Calculated properties

## TiNiAl2 [I4/mmm]
PBEsol results
net magnetization: 0.0 μ_B/atom